Calculated properties

Within r2SCAN+rVV10, Ti2ReTl (space group P4/nmm) is found to have a mass per unit volume of 11.11 g/cm³, an E_coh of 5.20 eV per atom and an electronic density of states at the Fermi level N(EF) of 0.91 per eV per atom.

Y2GaSbSe (space group R-3m) was studied in DFT-r2SCAN, where its mass per unit volume equals 5.30 g/cm³, its E_compound − E_competing phases equals 153 meV atom⁻¹ and its electronic density of states at the Fermi level N(EF) equals 0.25 per eV per atom.